Calculated properties

compound  symmetry  functional  spin Hall conductivity in HSE06 [ħ/e S/cm]  spin Hall conductivity in HSE06 with the spin along its own flow [ħ/e S/cm]
ScHf3N4  Pm-3m  HSE06, intrinsic part, bands filled at 300 K  17  0